First-principles data

When a C_Se center in cubic ordered ZnSe0.25S0.75 [P-43m] (chemically ordered alloy) is calculated with DD-RSH-CAM, the minimum C–S interatomic distance in charge state +4 is 1.66 angstrom, the displacement of C from the lattice site in charge state +4 is 2.41 angstrom, the minimum C–S interatomic distance in charge state +3 is 1.76 angstrom, the displacement of C from the lattice site in charge state +3 is 2.32 angstrom, the minimum C–S interatomic distance in charge state +2 is 1.69 angstrom and the displacement of C from the lattice site in charge state +2 is 1.26 angstrom.